Calculated properties

| Formula | Space group | System | Functional | Remark | Result | measured |
|---|---|---|---|---|---|---|
| Zr6P2N | C2/m | - | r2SCAN, for the best-conducting or the mean polarisation | above a zero of ε1 at 1.29 eV that is too damped to count | lowest plasmon resonance energy (max-conductivity or avg. polarization) 17.97 eV | - |
| Li3HoP2 | P-3m1 | - | r2SCAN+rVV10 | - | density 4.35 g/cm^3; energy relative to the most stable decomposition products -2 meV per atom | - |
| wurtzite MgS | - | - | an independent-particle absorption spectrum (r2SCAN+rVV10, shifted to G0W0's gap) | - | Abbe's number 33.9; E(α = 1 μm⁻¹) 5.66 eV; zero-frequency birefringence at the independent-particle level 0.013; variation of the optical absorption onset with polarisation 0.12 eV; n(0) (IPA) 1.89; independent-particle electronic dielectric constant 3.56 | MgS (Fm-3m): refractive index 2.271 (at 589 nm, 298 K); MgS (rock-salt, Fm-3m): electronic permittivity 5.11 |
| Rh12Sn7Sr2 | P-6 | - | GGA-PBEsol | - | density 9.74 g/cm^3; energy relative to the most stable decomposition products 46 meV per atom; total DOS at the Fermi energy 0.63 per eV per atom | - |
| Sc2Pd3Si2 | Pbam | - | r2SCAN, with independent particles | - | imaginary part of the film's refractive index at 365 nm 2.38; 365 nm refractive index (RI) of the film 2.58 | - |
| Ca9Mg4Ni | P63/mmc | - | r²SCAN | - | ratio of the second-largest to the largest principal plasma energy 0.90; solar absorptance of a flat surface 24 %; daylight transmittance at a film thickness of 200 nm 0.00 %; localized surface plasmon resonance quality factor −ε1/ε2 at 555 nm 1.88; optical reflectivity at a wavelength of 555 nm 75 %; variation of reflectance R with polarisation at 555 nm 4 points | - |
| O4Rb2W | C2/m | - | Boltzmann equation in r2SCAN | - | mean fractional phonon linewidth at room temperature from r²SCAN Boltzmann transport calculations 16.57 % | - |
| ordered Mg0.2Hg0.8Se | I-4m2 | - | r2SCAN+rVV10 | - | density 7.15 g/cm^3; energy relative to the most stable decomposition products 31 meV per atom; cohesive energy Ec 2.30 eV/atom | - |
| antiperovskite IK3O | - | - | Boltzmann equation in r2SCAN | - | off-diagonal fraction κOD/κL at room temperature (BTE, r2SCAN) 14.26 %; lattice thermal conductivity anisotropy ratio κ_max/κ_min at room temperature (BTE, r2SCAN) 1.00; 300 K lattice thermal conductivity (LTC) in the lowest-κ direction from r2SCAN Boltzmann transport calculations 0.86 W/mK; mean fractional phonon linewidth at room temperature from r²SCAN Boltzmann transport calculations 6.19 %; isotropic average of the lattice thermal conductivity at room temperature at the r2SCAN level 0.858 W/mK | - |
| HgS | P63mc | - | r²SCAN | - | shear modulus 15 GPa; Young's modulus of elasticity 40 GPa | - |
| SrCaTl | Pnma | (102) surface | r²SCAN | - | surface energy γ 0.58 J/m² | - |
| BaBr3Cs | R3c | - | PBEsol, with the gap widened to HSE06's | - | high-frequency dielectric constant with the band gap corrected to the HSE06 value 2.6; static relative permittivity εr with the bandgap opened to match HSE06 7.2 | - |